Calculations on an extra Co atom in amorphous Zr2Al2O7 (mean over cells' lowest sites) with PBEsol on r2SCAN geometries (remark: not checked against measurements; a learned potential made the glass; this method may prefer other sites) yield a trap level E_t − E_v (1+/1-) of 2.92 eV.
Calculations on the Ti_W defect in freestanding single-layer 2H-WS₂ at +2% biaxial strain with rev-vdW-DF2 (remark: such values missed their lab check) yield a trap level E_t − E_v (1+/0) of -0.37 eV, a trap depth E_c − E_t (1+/0) of 1.82 eV, a CTL (+1/0) w.r.t. vacuum of -6.24 eV, a trap level E_t − E_v (0/1-) of 0.65 eV, a trap depth E_c − E_t (0/1-) of 0.80 eV and a CTL (0/-1) w.r.t. vacuum of -5.22 eV.
Calculations on a Pd_Ga center in GaAl₇N₈ in Cm (ordered alloy) with DD-RSH-CAM (remark: less sure for a partly filled d or f shell) yield a trap level E_t − E_v (1-/2-) of 4.12 eV, a trap depth E_c − E_t (1-/2-) of 1.87 eV, a trap level E_t − E_v (2-/3-) of 5.15 eV and a trap depth E_c − E_t (2-/3-) of 0.84 eV.
Calculations on a Cu_Y center in YAG (YAG) in Ia3̄d with G0W0 from r2SCAN + r2SCAN relaxation energies (remark: less sure for a partly filled d or f shell; the host's gap may be too narrow; a doubtful quasiparticle; not converged with the cell's size; not checked against measurements) yield a trap level E_t − E_v (0/1-) of 1.77 eV.
With DD-RSH-CAM, we obtain for Ti on Ta's site in B-Ta2O5 in C2/c (remark: less sure for a partly filled d or f shell; this method missed its lab check) a trap level E_t − E_v (1+/1-) of 1.76 eV and a trap depth E_c − E_t (1+/1-) of 3.88 eV.
Calculations on oxygen interstitial (O_i) in amorphous Ga-Zn oxide with Ga:Zn = 2:1 (averaged across sites) with DFT-HSE06 (remark: a learned potential made the glass; not checked against measurements, and a related check on crystals missed) yield a trap level E_t − E_v (0/2-) of 1.45 eV.
Calculations on a nearest-neighbor Al_Si–C_Si pair in β-silicon nitride (spin magnetic moments of 2 and 1 μB in charge states +1 and 0, respectively) with HISS (remark: the same atoms are lower as another defect; this method missed its lab check) yield a trap level E_t − E_v (1+/0) of 0.45 eV and a trap depth E_c − E_t (1+/0) of 6.17 eV.
Calculations on a Kᵢ center in rhombohedral antimony telluride in R3̄m with HSE06 + a hydrogenic model with r2SCAN's band mass (remark: an unsure finite-size correction; a lower state may be missing; spin-orbit coupling matters here, and is left out; this method missed its lab check) yield a trap level E_t − E_v (1+/0) of 0.47 eV and a trap depth E_c − E_t (1+/0) of 0.00 eV.